First-principles data

- methylated amorphous SiO2 with 2.8 × 10¹⁴ Si-CH3/cm² and 1.4 × 10¹⁴ OH/cm² (SiOCH model), reaction O-H* + Ru(dmbd)(CO)3 → O-Ru(CO)3(dmbd·H)* (Ru(dmbd)(CO)3 = tricarbonyl(2,3-dimethylbutadiene)ruthenium) at a full inhibitor layer of acetic acid (bound by AcOH + OH* → C2H3O2* + H2O; 0.7 per nm²), surface cell area 1.45 nm², p = 10 Pa: transition-state theory on r2SCAN+rVV10 (remark: not checked against measurements; an unconfirmed saddle; one patch of a glass that a learned potential made; the slab may have a lower form; with estimated vibrations) base-10 logarithm of the Arrhenius A factor for reaction from the adsorbed precursor state in s⁻¹ at 250 °C 11.9, base-10 logarithm of the unimolecular rate constant from the adsorbed state in s⁻¹ at 250 °C -10.6
- non-crystalline Al2O3 with 7.2 surface OH groups per square nanometer, reaction CoCp(CO)2 → Co(CO)2* + C5H5* (CoCp(CO)2 = dicarbonyl(cyclopentadienyl)cobalt), surface cell area 1.11 nm², p = 10 Pa: transition-state theory on r2SCAN+rVV10 (remark: this method missed its lab check on sticking probabilities; a higher saddle may lie on the way; includes a surface proton's move; one patch of a glass that a learned potential made; other bonds change too; the saddle covers only part of the step; the slab has a lower form; with estimated vibrations) base-10 logarithm of the Arrhenius A factor for reaction from the adsorbed precursor state in s⁻¹ at 250 °C 12.9, base-10 logarithm of the unimolecular rate constant from the adsorbed state in s⁻¹ at 250 °C -7.6
- clean W(110), reaction Mo(CO)6 → Mo(CO)5* + CO* at a full inhibitor layer of acetic acid (bound by AcOH → C2H3O2* + ½ H2; 7.4 per nm²), surface cell area 1.48 nm², p = 10 Pa: transition-state theory on r2SCAN+rVV10 (remark: not checked against measurements; a structure isn't fully relaxed; from a constrained structure, not a true saddle; the inhibitors move aside, over an unknown barrier; with estimated vibrations) base-10 logarithm of the Arrhenius A factor for reaction from the adsorbed precursor state in s⁻¹ at 250 °C 10.0, base-10 logarithm of the unimolecular rate constant from the adsorbed state in s⁻¹ at 250 °C -46.0
- non-crystalline HfO2 with 6.7 surface OH groups per square nanometer, reaction O-[C3H9Si]* + HfCp2Cl2 → O-Hf(C5H5)2Cl* + [C3H9Si]Cl (HfCp2Cl2 = dichlorobis(cyclopentadienyl)hafnium) at a full inhibitor layer of (dimethylamino)trimethylsilane (bound by SiMe3(NMe2) + H* → SiC3H9* + C2H7N; 2.5 per nm²), less one molecule per cell,, surface cell area 1.19 nm², p = 10 Pa: transition-state theory on r2SCAN+rVV10 (remark: not checked against measurements; one patch of a glass that a learned potential made; with estimated vibrations) base-10 logarithm of the Arrhenius A factor for reaction from the adsorbed precursor state in s⁻¹ at 250 °C 13.4, base-10 logarithm of the unimolecular rate constant from the adsorbed state in s⁻¹ at 250 °C -13.9
- β-Si3N4(0001) with 6.0 OH and 6.0 NH per nm², reaction O-[C3H9Si]* + MoO2Cl2 → O-MoOCl2(O[C3H9Si])* at a full inhibitor layer of (dimethylamino)trimethylsilane (bound by SiMe3(NMe2) + H* → SiC3H9* + C2H7N; 2.0 per nm²), less one molecule per cell,, 1.50 nm² cell, gas at 10 Pa: transition-state theory on r2SCAN+rVV10 (remark: not checked against measurements; an unconfirmed saddle; the slab has a lower form; with estimated vibrations) base-10 logarithm of the Arrhenius A factor for reaction from the adsorbed precursor state in s⁻¹ at 400 °C 13.2, base-10 logarithm of the unimolecular rate constant from the adsorbed state in s⁻¹ at 400 °C -5.6
- bare Mo(110), reaction [C5H7O2]* + MoCp2H2 → H* + [C5H7O2]MoH(C5H5)2* (MoCp2H2 = bis(cyclopentadienyl)dihydridomolybdenum) at a full inhibitor layer of acetylacetone (enol) (bound by Hacac → C5H7O2* + ½ H2; 3.3 per nm²), 1.54 nm² cell, gas at 10 Pa: transition-state theory on r2SCAN+rVV10 (remark: not checked against measurements; from a constrained structure, not a true saddle; its electronic state is in doubt; with estimated vibrations) base-10 logarithm of the Arrhenius A factor for reaction from the adsorbed precursor state in s⁻¹ at 250 °C 11.9, base-10 logarithm of the unimolecular rate constant from the adsorbed state in s⁻¹ at 250 °C -49.0
- clean Ru(0001), reaction Ru(cymene)(chd) → Ru(cymene)* + chd* (Ru(cymene)(chd) = (1,3-cyclohexadiene)(p-cymene)ruthenium) at a full inhibitor layer of butanethiol (bound by BuSH → C4H9S* + ½ H2; 5.7 per nm²), surface cell area 1.57 nm², p = 10 Pa: transition-state theory on r2SCAN+rVV10 (remark: not checked against measurements; a surface atom is drawn up, over an unknown barrier; from a constrained structure, not a true saddle; its electronic state is in doubt; with estimated vibrations) base-10 logarithm of the Arrhenius A factor for reaction from the adsorbed precursor state in s⁻¹ at 250 °C 12.3, base-10 logarithm of the unimolecular rate constant from the adsorbed state in s⁻¹ at 250 °C -70.0
- amorphous WO3 with 4.1 OH per nm² (a model of tungsten's native oxide), reaction Hf(MeCp)2Me(OMe) → Hf(MeCp)2(OMe)* + Me* (Hf(MeCp)2Me(OMe) = methoxo(methyl)bis(methylcyclopentadienyl)hafnium), 1.46 nm² cell, gas at 10 Pa: transition-state theory on r2SCAN+rVV10 (remark: this method missed its lab check on sticking probabilities; a lower path may exist; one patch of a glass that a learned potential made; with estimated vibrations) base-10 logarithm of the Arrhenius A factor for reaction from the adsorbed precursor state in s⁻¹ at 250 °C 13.1, base-10 logarithm of the unimolecular rate constant from the adsorbed state in s⁻¹ at 250 °C -0.2
- clean Cu(111), reaction [C2H5O]* + RuCp2 → C5H5* + [C2H5O]Ru(C5H5) (RuCp2 = bis(cyclopentadienyl)ruthenium) at a full inhibitor layer of ethanol (bound by EtOH → C2H5O* + ½ H2; 4.7 per nm²), surface cell area 1.48 nm², p = 10 Pa: transition-state theory on r2SCAN+rVV10 (remark: not checked against measurements; a lower path may exist; an inhibitor lifts off the surface, over an unknown barrier; from a constrained structure, not a true saddle; the true top may be higher; with estimated vibrations) base-10 logarithm of the Arrhenius A factor for reaction from the adsorbed precursor state in s⁻¹ at 250 °C 12.7, base-10 logarithm of the unimolecular rate constant from the adsorbed state in s⁻¹ at 250 °C -15.3
- clean Co(0001), reaction CoCp2 → C10H9Co* + H* (by C-H scission; CoCp2 = bis(cyclopentadienyl)cobalt) at a full inhibitor layer of aniline (bound by aniline → C6H6N* + ½ H2; 2.0 per nm²), less one molecule per cell,, surface cell area 1.47 nm², p = 10 Pa: transition-state theory on r2SCAN+rVV10 (remark: not checked against measurements; an unconfirmed saddle; with estimated vibrations) base-10 logarithm of the Arrhenius A factor for reaction from the adsorbed precursor state in s⁻¹ at 250 °C 11.2, base-10 logarithm of the unimolecular rate constant from the adsorbed state in s⁻¹ at 250 °C 8.8
- clean TiN(100) surface, reaction [C5H7O2]* + MoF6 → F* + [C5H7O2]MoF5* at a full inhibitor layer of acetylacetone (enol) (bound by Hacac → C5H7O2* + ½ H2; 3.4 per nm²), surface cell area 1.78 nm², p = 10 Pa: transition-state theory on r2SCAN+rVV10 (remark: not checked against measurements; each molecule is taken to wait as the bound ion; from a constrained structure, not a true saddle; its electronic state is in doubt; the adsorbed precursor is ionized, so this holds only at about one per cell; with estimated vibrations) base-10 logarithm of the Arrhenius A factor for reaction from the adsorbed precursor state in s⁻¹ at 400 °C 11.8, base-10 logarithm of the unimolecular rate constant from the adsorbed state in s⁻¹ at 400 °C -9.8
- hydroxylated m-ZrO2(-111) surface (4.5 bridging OH/nm²), reaction Ru(tmm)(CO)3 → RuC7H6O3* (in which its C bonds to the surface's O; Ru(tmm)(CO)3 = tricarbonyl(trimethylenemethane)ruthenium), surface cell area 1.33 nm², p = 10 Pa: transition-state theory on r2SCAN+rVV10 (remark: this method missed its lab check on sticking probabilities; with estimated vibrations) base-10 logarithm of the Arrhenius A factor for reaction from the adsorbed precursor state in s⁻¹ at 250 °C 12.4, base-10 logarithm of the unimolecular rate constant from the adsorbed state in s⁻¹ at 250 °C 5.4
- Cu2O(100) with 5.6 bridging OH per nm² (a model of copper's native oxide), reaction O-[C6H11]* + HfCl4 → O-HfCl3* + [C6H11]Cl at a full inhibitor layer of 3-hexyne (bound by hexyne + H* → C6H11*; 2.8 per nm²), 1.43 nm² cell, gas at 10 Pa: transition-state theory on r2SCAN+rVV10 (remark: not checked against measurements; a higher saddle may lie on the way; an unconfirmed saddle; with estimated vibrations) base-10 logarithm of the Arrhenius A factor for reaction from the adsorbed precursor state in s⁻¹ at 250 °C 13.1
- H-terminated Si(100)-(2×1), one H per surface dimer atom, reaction Si-H* + SiHCl3 → Si-SiHCl2* + HCl, surface cell area 1.18 nm², p = 10 Pa: transition-state theory on r2SCAN+rVV10 (remark: this method missed its lab check on sticking probabilities; with estimated vibrations) base-10 logarithm of the Arrhenius A factor for reaction from the adsorbed precursor state in s⁻¹ at 250 °C 12.4, base-10 logarithm of the unimolecular rate constant from the adsorbed state in s⁻¹ at 250 °C -5.7